Crystal; Symmetry; Case; Method; Result
InSc₅Al₂N₈; I4̄m2, tetragonal; -; PET-OMat-S (machine-learned potential); lowest ω_opt(Γ) (< 0 if imaginary) 108.6 cm-1
MgSiO₃; C2/m, monoclinic; (100)-plane biaxial strain: -1.5%; rigid-ion Morse (force field); lowest ω_opt(Γ) (< 0 if imaginary) 140.1 cm-1
ordered Mg₀.₅Zn₀.₅O; P3m1, trigonal; -; GGA-PBE; "lowest ω_opt(Γ) (< 0 if imaginary) 128.5 cm-1; average high-frequency dielectric constant 3.767; orientationally averaged refractive index in the long-wavelength limit 1.941"
Cs₂SnI₆; Fm3̄m, cubic; -; PBEsol+D3; lowest ω_opt(Γ) (< 0 if imaginary) 11.61 cm-1
CuBiCl₄; Cmmm, orthorhombic; -; GGA-PBE; lowest ω_opt(Γ) (< 0 if imaginary) -60.43 cm-1
InGaBSb3; P3m1; -; PET-OMAD-S (machine-learned potential); lowest ω_opt(Γ) (< 0 if imaginary) 37.00 cm-1
ordered Zr₀.₂₅Hf₀.₇₅O₂; P2/m, monoclinic; -; DFT-LDA; "lowest ω_opt(Γ) (< 0 if imaginary) 80.79 cm-1; average high-frequency dielectric constant 4.853; orientationally averaged refractive index in the long-wavelength limit 2.203"
ZrNbSi₄; F222, orthorhombic; -; PET-OMat-S (machine-learned potential); lowest ω_opt(Γ) (< 0 if imaginary) 169.5 cm-1
Mg₃Sn; P6₃/mmc, hexagonal; -; PET-OMat-S (machine-learned potential); lowest ω_opt(Γ) (< 0 if imaginary) 74.90 cm-1
As₂Se₃; C2/m, monoclinic; with the lattice vectors of As₂Te₃; PET-OMat-S+D3(BJ) (machine-learned potential); lowest ω_opt(Γ) (< 0 if imaginary) 32.91 cm-1
Hg₃S₂Se; P3̄m1, trigonal; -; GGA-PBEsol; lowest ω_opt(Γ) (< 0 if imaginary) -101.1 cm-1
ordered Cd₀.₇₅Zn₀.₂₅S; P4̄3m, cubic; -; GGA-PBE; lowest ω_opt(Γ) (< 0 if imaginary) 55.71 cm-1
MgW; Cmmm; -1% biaxial strain in the (010) plane; PET-OMat-S (machine-learned potential); lowest ω_opt(Γ) (< 0 if imaginary) 107.3 cm-1
GeSi₂; P3̄m1, trigonal; (0001)-plane biaxial strain: +1.2%; Tersoff (force field); lowest ω_opt(Γ) (< 0 if imaginary) 110.3 cm-1
MnMgCl2Br2; C2/m; -; rVV10; lowest ω_opt(Γ) (< 0 if imaginary) 78.26 cm-1
In2AlP2Sb; I-4m2; +1.5% biaxial strain in the (001) plane; DFT-LDA; lowest ω_opt(Γ) (< 0 if imaginary) 45.55 cm-1
HfPtSe₄; -; two-dimensional crystal; PET-OMat-S (machine-learned potential); lowest ω_opt(Γ) (< 0 if imaginary) -59.68 cm-1
PbZrO2Se; P4/mmm; at 5 GPa; PET-OMat-S (machine-learned potential); lowest ω_opt(Γ) (< 0 if imaginary) -194.8 cm-1
ordered W₀.₅Mo₀.₅O₂; P6̄m2, hexagonal; (0001)-plane biaxial strain: -3%; PBE+D3(BJ); lowest ω_opt(Γ) (< 0 if imaginary) 22.44 cm-1
wurtzite GaN; -; (0001)-plane biaxial strain: +2%; DFT-LDA; lowest ω_opt(Γ) (< 0 if imaginary) 139.2 cm-1
MgZrTa₂O₈; P2, monoclinic; -; MACE-MPA-0 (machine-learned potential); lowest ω_opt(Γ) (< 0 if imaginary) 88.70 cm-1
Sc₂InAlO₆; R3, rhombohedral; -; MACE-MPA-0+D3(BJ) (machine-learned potential); lowest ω_opt(Γ) (< 0 if imaginary) 165.6 cm-1
dhcp Au; -; -; DFT-LDA; lowest ω_opt(Γ) (< 0 if imaginary) 29.28 cm-1
h-MgO; P6₃/mmc, hexagonal; -; SCAN; lowest ω_opt(Γ) (< 0 if imaginary) 291.3 cm-1